1. Os2Al3-type Ru2Al3(110)–Cl–Os2Al3-type Ru2Al3(110) junction with 8 Cl atoms per nm², written bottom/top, parallel close-packed rows: DFT (PBEsol) (remark: the same calculation in r2SCAN missed its lab check; an idealized interface) W_sep at the weakest cut 0.30 J/m2
2. interstitial F in non-crystalline InGaZnO4, site where it relaxes to a fluoride ion in the -1 charge state, F coordinated to two Zn (2.02, 2.06 Å) and one In (2.31 Å), Fermi level at the CBM, referenced to ½F2: HSE06 hybrid DFT (remark: a learned potential made the glass; not checked against measurements; one site in one model) defect formation energy E^f[X^q] for q = -1 -3.01 eV
3. gas-phase reaction Ni(guan)2 → Ni(guan) + guan, guan: N,N'-diisopropyl-2-dimethylamidoguanidinato: ωB97M-V//PBE0-D3(BJ) (remark: not checked against measurements; a ground state's spin is unsure) bond dissociation enthalpy (BDE) at 298 K 360.0 kJ mol⁻¹, G(products) − G(reactants) at 298 K and 1 bar 284 kJ mol⁻¹, G(products) − G(reactants) at 500 K and 1 bar 233 kJ mol⁻¹, G(products) − G(reactants) at 700 K and 1 bar 183 kJ mol⁻¹
4. C6H6* + O* → cyclo[CCHCHCHCHCH]* + OH* on the Mo(321) surface: harmonic transition-state theory on r2SCAN+rVV10//rev-vdW-DF2 (remark: the same calculation in rev-vdW-DF2 missed its lab check on barriers) 200 °C forward rate constant per site at unit coverages, log10(k/s⁻¹) -1.9, 300 °C forward rate constant per site at unit coverages, log10(k/s⁻¹) 0.8, 400 °C forward rate constant per site at unit coverages, log10(k/s⁻¹) 2.7, lg(k_rev/s⁻¹) at 300 °C, site-normalised, unit coverages 5.6
5. gas-phase ion-pair formation e⁻ + Ru(CO)3(CNMe) → Ru(CO)3⁺ + CNMe⁻ (as loosely held pieces) + e⁻, CNMe: methyl isocyanide: ωB97M-V//ωB97X-D3(BJ) (remark: not checked against measurements; far from the other functionals) thermochemical reaction threshold ΔE(0 K) 9.27 eV
6. reaction CNH2* → NH2* + C* on the Si-terminated tetragonal MoSi2(112) surface: r2SCAN+rVV10//rev-vdW-DF2 (remark: the same calculation in rev-vdW-DF2 missed its lab check) Ea from the adsorbed reactant 1.18 eV
7. non-crystalline HfO2, one He atom, at the bottleneck found in one amorphous cell, encircled by 5 Hf and 5 O atoms, centered 0.93 Å from the closest unperturbed network atom, He and Hf making the closest contact at 1.95 Å: rev-vdW-DF2 on r2SCAN+rVV10 geometries (remark: not checked against measurements; a learned potential made the glass; bonds of the glass change) gas permeation barrier, taken as the maximum insertion energy along the easiest path through the glass with respect to the free gas 1.41 eV, diffusion barrier (highest point on the lowest-barrier path through the glass, relative to the lowest-energy site) 1.15 eV
8. a 4-layer stack of InSe in AbbA CaaC AccA CaaC stacking, sites lettered from the bottom, anions in capitals: r2SCAN+rVV10 lattice constant (fixed at the monolayer value) 4.005 angstrom
9. gaseous Hf(NEt2)4, name: tetrakis(diethylamido)hafnium: ωB97X-D3(BJ) stockholder (Hirshfeld) charge on Hf 0.66 e, least positive Hirshfeld charge on one diethylamido ligand -0.17 e, most positive Hirshfeld charge on one diethylamido ligand -0.16 e
10. Nb in place of one Si atom in the top plane of the Si-terminated CoSi2(111) surface, Nb relaxes off the site: r2SCAN+rVV10 on rescaled rev-vdW-DF2 geometries (remark: the same calculation in rev-vdW-DF2 missed its lab check on pure metals; the thin clean slab is slightly more stable with its upper planes slid) substitution energy of Nb for Si relative to bulk Nb and bulk Si 0.93 eV, energy of segregation from the corresponding site 6.1 Å deep to this site (negative if favorable) 0.31 eV
11. sinoite (Si2N2O), F_O-N_O complex, charge 0, atom: N with 2 Si at 1.62 Å, part of the defect: r2SCAN meta-GGA QTAIM atomic charge of N in the ground state -2.23 e, defect-induced change in the Bader charge on nitrogen 0.08 e
12. vacant O site near the interface of the HfO2/SiO2 stack on the (110) face of Si, 0.6 Å into the amorphous SiO2 from interface 2, the first interface of SiO2 with HfO2, at a site bonded to 2 Hf + 1 Si: r2SCAN meta-GGA (remark: one site in one model; a metastable level in HSE06; not converged with the cell's size; the same calculation in HSE06 missed its lab check) energy of the +1/0 charge transition level above the valence-band maximum of silicon 0.27 eV